## CsAgAsCl6 [C2, no. 5], +1% uniaxial strain along [001], other dimensions held
r²SCAN results
average nearest-neighbor distance: 2.517 angstrom
distance from silver to the closest atom in its first coordination shell: 2.450 angstrom
maximum distance from Ag to its first-shell neighbors: 2.498 angstrom

## La3Sb2Te [P-3m1, no. 164]
r²SCAN results
average volume per atom: 35 Å³/atom

## InVSe2 [P-6m2, no. 187], +1.5% shear strain between [0001] and [1-100]
GGA-PBEsol results
lowest Γ-point phonon frequency excluding acoustic modes (imaginary reported as negative): 18.50 cm^-1

## CdBeZn2O4 [I-42m]
r²SCAN results
lowest Γ-point phonon frequency excluding acoustic modes (imaginary reported as negative): 120.1 cm^-1

## La4Lu3ScO12 [P-1, no. 2]
HSE results
mass density: 7.636 g cm⁻³
average nearest-neighbor distance: 2.206 angstrom
unit cell dimension a: 5.770 angstrom
b-axis length: 5.960 angstrom
unit-cell edge length c: 8.331 angstrom
average distance d_avg from Lu to the 6 nearest atoms: 2.212 angstrom

## Pd3B [P6322, no. 182]
vdW-DF-cx results
density of states within about 0.2 eV of the Fermi energy: 0.345 states/eV per atom

## YZrSb [P4/nmm, no. 129]
PET-MAD-S 1.6 (machine-learned potential) results
remark: without LO-TO splitting
highest Γ-point phonon frequency: 221 cm^-1

## Rb2InBiCl6 [R3, no. 146]
GGA-PBEsol results
conduction-band effective mass: 0.58 m_e